| compound | symmetry | system | method | remark | result |
|---|---|---|---|---|---|
| Ge(100)-(2×1), with one H on each dimer atom | - | surface Ge atom (bonded to H and 2 Ge, and to F of the adsorbate; level with the adsorbate-free surface's top heavy atom; one of 2 alike) beside reacted ClF3 (split into ClF (on H) and 2 × F (on Ge)), coverage 0.78 per nm² | PBEsol ΔSCF on r2SCAN+rVV10 geometries | a 3p hole stands in for the 3d one; other products may be lower | Ge 3d5/2 BE (vs. E_vac of the adsorbate-free surface, one-point calibration to experiment) 34.64 eV; ΔE_B(Ge 3d5/2) relative to the substrate line 0.93 eV |
| bimolecular gas-phase exchange RuOF4 + AlH(CH3)2 → RuH(O)F3 + Al(CH3)2F | - | - | r2SCAN-D4//ωB97X-D3(BJ) | not checked against measurements; a far lower saddle may exist | H(TS) − H(separated reactants) at 298 K on the singlet (S = 0) surface -53.4 kJ mol⁻¹ |
| free-standing (010) slab of polar orthorhombic (Pca21) Hf0.5Zr0.5O2 with 4 cation layers | - | polar along c, Hf and Zr ordered in alternate layers, after adsorption of 2 H2O on each face of the 27 Å² cell | one-shot HSE06 on r2SCAN+rVV10 orbitals and geometries | not checked against measurements; sensitive to the arrangement of H; the k-mesh can miss a band edge | χ (mean of both faces) 2.16 eV |
| elementary step SiH3Cl* → SiH3* + Cl* on the Si termination of tetragonal WSi2(112) at 16.9 nm⁻² F precoverage | - | slab area 1.24 × 10⁻¹⁴ cm² per cell | harmonic transition-state theory on optB88-vdW//rev-vdW-DF2 | the same calculation in rev-vdW-DF2 missed its lab check on clean surfaces' barriers; the surface itself rearranges; the layer rearranges into a higher form than its reference, and a lower one may exist; the layer has a lower arrangement that the search missed; may include a further rebuilding of the surface | log10 k_b (s⁻¹ per site, unit coverages) at 300 °C -15.3 |
| elementary step CH3C* + * → CH2C* + H* on Ni2Al3(10-11) with Al termination | - | - | RPBE//rev-vdW-DF2 | - | activation barrier relative to the adsorbed reactant 1.38 eV |
| ordered Mg0.75Cd0.25Te | P-43m, no. 215 | nitrogen incorporated on the tellurium sublattice (NTe), ordered phase of the alloy | DD-RSH-CAM | a charge may not be stable; a further charge may be stable; a lower state may be missing; this method missed its lab check | maximum stable charge state, q_max 3 e |
| surface-hydroxylated m-ZrO2(001) (7.5 OH_br/nm²) | - | C atom (in C6H17HfN2O; bonded to 2 H, N and C; one of 2 alike) of the adsorbed product of the step O-Hf(NEtMe)3* + H2O → O-Hf(NEtMe)2(OH)* + HNEtMe (earlier: Hf(NEtMe)4 binds at O-H and loses NEtMe as HNEtMe), adsorbed at a surface density of 0.93 × 10¹⁴ per cm² | HSE06 ΔSCF on r2SCAN+rVV10 geometries | not checked against measurements; the product may have lower forms | C 1s binding energy shift relative to C bonded to 2 H, N and C in gas-phase Hf(NEtMe)4 -0.59 eV |
| amorphous multicomponent oxide with In, Ga and Zn cations in a mole ratio of 5:1:6 | - | 11 O atoms (those within 4 Å of the defect) at interstitial H (charge -1; as H on metal; nearest metals Zn at 1.7 Å, In at 1.9 Å, Zn at 2.2 Å, Zn at 3.3 Å and Zn at 3.3 Å) | DFT (r2SCAN) | not checked against measurements; a learned potential made the glass; usually not the lowest form at this charge; without the cell's charged background, about 0.2 eV higher per unit of positive charge | mean O 1s binding energy shift in the initial-state approximation, relative to the same atoms without the defect -0.37 eV |
| α-quartz SiO2 | P3221, no. 154 | complex formed by gallium incorporated on the silicon sublattice and the potassium interstitial (Ga_{Si}–K_{i}), charge 0, atom: Ga with 4 O at 1.77 to 1.85 Å, part of the defect | PBEsol ΔSCF on r2SCAN geometries | such values missed their lab check, which had only other elements | Ga 2p binding energy minus that of gallium substituting for silicon in charge state -1 1.22 eV |
| a single Au adatom at a close-packed step of V(110) | - | - | RPBE | the same calculation in r2SCAN+rVV10 missed its lab check on barriers; the program warned about an electronic state | hop barrier on the terrace at the top of the step 0.277 eV; activation energy for hopping down over the step edge, starting at the upper edge 0.497 eV; step-edge (Ehrlich–Schwoebel) barrier for interlayer hopping, descent saddle minus terrace saddle 0.342 eV; interlayer diffusion barrier by the exchange (push-out) mechanism, from the upper step edge 0.398 eV; Ehrlich–Schwoebel barrier for exchange (step-descent saddle energy minus terrace saddle energy) 0.243 eV |
| bixbyite In2O3 | Ia-3 | Co on In's site, charge -1, spin 3/2, on the In site with 6 O at a mean 2.19 Å, about C2 symmetry, nucleus: In with 6 O at 2.15 to 2.24 Å, 3.32 Å from the atom with the most spin, mean of 2 alike | hybrid DFT (HSE06) | rough, as it's sensitive to the k-mesh; the isotropic part lacks core polarization | indium-115 isotropic HFC constant -8.53 MHz; anisotropic ¹¹⁵In hyperfine interaction constant b (A∥ = a + 2b) 0.35 MHz |
| V_O carrying 2 extra H atoms near the amorphous SiO2/orthorhombic Hf0.5Zr0.5O2(100) interface | - | in orthorhombic Hf0.5Zr0.5O2, 1.8 Å from interface 1 | HISS | one site in one model; not checked against measurements | binding energy of 2 H relative to free atoms (positive = bound), in charge state +1 before and after 3.70 eV; binding energy of 2 H relative to free atoms (positive = bound), in charge state 0 before and after 6.04 eV; binding energy of 2 H relative to free atoms (positive = bound), in charge state -1 before and after 6.23 eV; binding energy of 2 H relative to free atoms (positive = bound), in charge state -2 before and after 6.09 eV; binding energy (positive if bound) relative to 2 free H atoms (Fermi level at the CBM of orthorhombic Hf0.5Zr0.5O2) 6.09 eV |
| Au | Fm-3m, no. 225 | cobalt diffusion via vacancies, occupying the Au lattice site, associated with a missing Au atom | optB86b-vdW on r2SCAN geometries | not checked against measurements | migration barrier in all three dimensions 0.79 eV; peak energy of the highest impurity–vacancy exchange step, measured from the most strongly bound impurity–vacancy pair 0.79 eV; vacancy–solute binding energy, positive for attraction 0.04 eV |
| gaseous MoO(OH) | - | name: hydroxooxomolybdenum | binary-encounter-Bethe (BEB) theory on G0W0 levels//ωB97X-D3(BJ) | not checked against measurements | total electron impact ionisation cross-section at 70 eV 8.97 Å²; total electron impact ionisation cross-section at 100 eV 8.94 Å²; total electron impact ionisation cross-section at 200 eV 7.43 Å²; total electron impact ionisation cross-section at 500 eV 4.54 Å²; total electron impact ionisation cross-section at 1000 eV 2.80 Å² |
| indium at the coincidence-lattice interface between the (111) face of Cu and the (0001) face of Ti | - | A = 0.66 nm² per solute, coincidence lattice of 4:3 surface meshes, azimuthal rotation 30°, Ti strained by -0.6% and -0.6% | DFT (r2SCAN) | not checked against measurements; an idealized interface, with no sites tried inside the Ti | energy change on moving the solute from a substitutional site in bulk Cu to the most stable segregation site -0.11 eV |
| Ni on Si's site near the interface of pseudomorphic Si0.75Ge0.25 on Si(001) | - | Δz = 1.9 Å into Si from interface 1, site with coordination 4 (all Si) | TASK | one site in one model; one charge is only metastable | energy of the +2/+1 transition level relative to the valence-band edge of Si0.75Ge0.25 -0.33 eV; energy of the +1/0 transition level relative to the valence-band edge of Si0.75Ge0.25 -0.19 eV |
| a Ga vacancy with added H near the interface of amorphous HfO2 on amorphous InGaZnO4 | - | 1.0 Å into the amorphous InGaZnO4 from interface 1 | DFT (r2SCAN) | one site in one model; shallow levels aren't counted; the defect moves or rebonds away from this site; includes a wider rearrangement of the stack; a broken-symmetry spin state; its depth differs with its charge | most stable defect charge state with the Fermi energy at the amorphous InGaZnO4 valence-band edge 4 e; stable charge state at the CBM of amorphous InGaZnO4 -2 e |
| CuAl2 | I4/mcm, no. 140 | sulfur atoms randomly occupying aluminum lattice sites, 2.9 defects per 100 lattice sites, i.e. 4% of the Al sublattice | DFT (PBEsol) | many defects may have changed form on relaxing | atomic RMSD from ideal lattice sites 0.13 Å; largest eigenvalue of the strain tensor relative to the volume-matched perfect crystal, in any cell, accurate to within 2 points 0.6 % |
| amorphous multicomponent oxide with In, Ga and Zn cations in a mole ratio of 2:1:1 | - | In atom (bonded to 5 O; 3.02 Å from the defect) at an O vacancy holding one H (charge +1; as H on metal; the missing O was bonded to 1 In and 2 Ga; nearest metals Ga at 1.7 Å, Ga at 2.2 Å, In at 2.3 Å, In at 3.0 Å and Zn at 3.4 Å) | HSE06 on r2SCAN geometries | such values missed their lab check, which had only other elements; a learned potential made the glass; the sign means little, as η is near 1 | ¹¹⁵In quadrupolar coupling constant C_Q -202 MHz |
| baddeleyite-type HfO2 | - | complex formed by strontium incorporated on the hafnium sublattice and tantalum incorporated on the hafnium sublattice (SrHf–TaHf), charge 0, spin 1/2, about C1 symmetry, nucleus: Sr with 7 O at 2.32 to 2.47 Å, part of the defect, 2.37 Å from the atom with the most spin | DD-PBE0 on HSE06 geometries | the isotropic part lacks core polarization | a_iso(⁸⁷Sr) -16.6 MHz; ⁸⁷Sr anisotropic hyperfine coupling b (A∥ = a + 2b) -5.44 MHz |
| extra Rh atom in organosilicate glass (SiCOH) with CH2 as a quarter of its bridges | - | mean over the most stable site of each cell | DFT (r2SCAN) | not checked against measurements; the glass is a bond-switching model; inside a band | ε(+3/+2) − E_v -1.20 eV; ε(+2/+1) − E_v -0.08 eV |
| AlN(0001) with H2O adsorbed on a quarter of the first-layer Al atoms and OH on all the others | - | surface Al atom (bonded to 3 N, and to O of the adsorbate; 1.8 Å below the adsorbate-free surface's top heavy atom) beside reacted acetic acid (split into C2H3O2 (on Al) and H (on O)), adsorbed at a surface density of 1.00 × 10¹⁴ per cm² | HSE06 ΔSCF on r2SCAN+rVV10 geometries | its lab check passed, but had no case like this; the slab has an unscreened polarization field; the surface is metastable, as it has a lower form; the slab's own field lowers the top's lines by roughly 0.55 eV against the substrate's; its calibration, in a metal, may not carry over; other products may be lower | Al 2p3/2 BE (vs. E_vac of the adsorbate-free surface, one-point calibration to experiment) 78.68 eV |
| bare Si(100), with buckled dimers (p(2×2)) | - | one impact of a neutral 25 eV Xe atom, incident along the normal, aimed at a point 0.1 Å from the highest Si atom, on a line that passes 0.10 Å from Si at the top and 1.82 Å from Si 1.4 Å below the top, slab at 0 K | r2SCAN molecular dynamics | the slab is thin for this impact; one trajectory, not a mean | largest depth attained by Xe along the inward normal from the uppermost host atom (negative above it) 2.11 Å |
| amorphous In-Ga-Zn oxide (In:Ga:Zn = 2:3:1) | - | hydroxyl's O at interstitial H (charge +1) | r2SCAN ΔSCF | a learned potential made the glass; without the cell's charged background, about 0.2 eV higher per unit of positive charge; some sites aren't minima in HSE06; some sites include a lasting rearrangement of the glass | mean core-level binding-energy shift ΔE_B of O 1s (9 sites bonded to 1 In and 1 Ga, zero at the O average of the defect-free film) 1.35 eV; mean core-level binding-energy shift ΔE_B of O 1s (3 sites bonded to 1 In and 2 Ga, zero at the O average of the defect-free film) 1.56 eV; mean O 1s binding energy of the 4 sites bound to 1 In, 1 Ga and 1 Zn minus that of all O atoms in the defect-free film 1.29 eV |
| the gas-phase protolysis Ti(N(CH3)2)3Cp + N2H4 → Ti(N(CH3)2)3(NH2NH) + CpH | - | - | ωB97M-V//ωB97X-D3(BJ) | - | Eckart tunnelling correction κ for the highest-energy TS at 100 °C 4.9; Eckart tunnelling correction κ for the highest-energy TS at 200 °C 2.5; Eckart tunnelling correction κ for the highest-energy TS at 300 °C 1.9; Eckart tunnelling correction κ for the highest-energy TS at 400 °C 1.6 |
| bimolecular gas-phase exchange MoOF4 + Al(C2H5)3 → MoO(C2H5)F3 + Al(C2H5)2F | - | - | PW6B95-D3(BJ)//ωB97X-D3(BJ) | not checked against measurements | H(TS) − ΣH(isolated starting reactants) at 298 K for step 2 of 2 on the singlet path -70.7 kJ mol⁻¹ |
| amorphous GeSe | - | reaction Ge-Se + CH3OH → Ge-OCH3 + H-Se of one molecule with one Ge-Se bond, at one 2.36 Å bond picked for a low transition state, with the attacked Ge bonded to 4 Se, and the leaving Se to 2 Ge at an angle of 97° to the bond, in the product | r2SCAN+rVV10 | a learned potential made the glass | Bader charge on the attacked Ge atom 1.31 e; atoms-in-molecules (AIM) net charge of the leaving selenium -0.14 e; net Bader charge on the reacting molecule's O -1.17 e; q_Bader(transferred H) -0.10 e |
| Hf–O bond cleavage in Hf(OH)3-OHf(OH)3 (a cluster model of HfO2) by F⁻ in aqueous solution | - | 2 additional explicit H₂O, etchant at 1 mol L⁻¹, path starting with binding of the new group at the metal center | r2SCAN-D4/SMD//B3LYP-D4 | this method missed its lab check; includes the metal's uptake of water; the metal may hold too few waters; forms with a further bridge, which can be much lower, were left out | reactant-complex free energy at 25 °C, referenced to the free reactants -51.0 kJ mol⁻¹; activation free energy from the separated reactants to the first transition state (Hf–F bond formation) at 25 °C -33.3 kJ mol⁻¹; relative Gibbs energy of intermediate 1 (bond intact, new group other than H2O on the metal center, 25 °C, separated reactants = 0) -106.4 kJ mol⁻¹; ΔG(separated reactants → TS2) at 25 °C (H transfer) -60.5 kJ mol⁻¹; second-intermediate free energy referenced to the free reactants (bond not yet broken, entering group other than water bonded to the metal, 25 °C) -106.9 kJ mol⁻¹; Gibbs energy ΔG at 25 °C of transition state 3 (hafnium–oxygen bond cleavage accompanied by hydrogen transfer) referenced to infinitely separated reactants -58.1 kJ mol⁻¹ |
| Cl substituting for Rh at the Σ3 (112)[1-10] symmetric tilt grain boundary in CsCl-type RhAl | - | one solute atom per 0.87 nm² | DFT (PBEsol) | not checked against measurements | lowest segregation energy, referenced to a substitutional site in bulk RhAl (negative values favour segregation) -1.28 eV |
| germanium dangling bond with two Si back-bonds and one Ge back-bond near the SiO2/Si0.75Ge0.25(001) interface, Si0.75Ge0.25 relaxed | - | 0.9 Å into the Si0.75Ge0.25 from interface 1, total charge +1, reaction: Ge-H → bare Ge + H in a nearby bond | HISS + transition-state theory with a kT/h prefactor | one path at one site in one model; the products have a lower arrangement; the same calculation in HSE06 missed its lab check | log10 k_−1 (k_−1 in s⁻¹, reverse step, ZPE-corrected) at 125 °C 8.3; log10 k_−1 (k_−1 in s⁻¹, reverse step, ZPE-corrected) at 400 °C 10.4 |
| reaction SiH3CH3* → CH3* + SiH3* on Si-terminated MnP-type RhSi(011) (axes b < a < c) precovered with 8.8 CH3 per nm² | - | slab area 1.58 × 10⁻¹⁴ cm² per cell | rev-vdW-DF2 | this method missed its lab check on clean surfaces' barriers; the layer has a lower arrangement that the search missed; counts from the reactant's rearranged layer; the top may be too high, as its layer is in a higher form than the reactant's; the search may have missed a lower arrangement of the layer; only an estimate, as no saddle converged | apparent activation energy relative to the gas-phase reactant 3.11 eV |
| reaction TiI4(g) + 1/2 H2(g) + NH3(g) → TiN(s) + 4 HI(g) | - | - | rev-vdW-DF2 | this method missed its lab check, putting depositions too far uphill | ΔE_elec of reaction 1.51 eV; Gibbs free energy of reaction at 200 °C and 1 bar partial pressure of each gas 0.28 eV; Gibbs free energy of reaction at 300 °C and 1 bar partial pressure of each gas 0.11 eV; Gibbs free energy of reaction at 400 °C and 1 bar partial pressure of each gas -0.06 eV |